Computed values

PBE0-D3(BJ) predicts that the gas-phase reaction GaF2Cl → GaFCl + F has a d_reactant(Ga-F), leaving ligand of 1.720 Å, a sum of Wiberg-Mayer bond orders to the leaving ligand of 0.72, a relaxed force constant of the dissociating bond of 459 N/m, a Bader charge of the leaving ligand in the reactant of -0.70 e and an unrelaxed electronic dissociation energy of 496 kJ/mol.